Calculated properties

We ran hybrid DFT (HSE06) on a pair made of La at the Hf position and S at the O position in monoclinic HfO$_{2}$ [P2$_{1}$/c] (remark: a level of La_Hf–S_O may be missing) and found that its pairing energy for E$_{F}$ = E$_{v}$ + E$_{g}$/2 (positive if bound) is 0.44 eV, its pairing energy for n-type limit, E$_{F}$ = E$_{c}$ (positive if bound) is 0.32 eV and its pairing energy for neutral pair from neutral constituents (positive if bound) is 1.65 eV.